monoclinic V$_{4}$W$_{5}$(010) [C2/m, no. 12], 4.3 Å thin film / HSE03 / E$_{vac}$ − E$_{F}$ 4.74 eV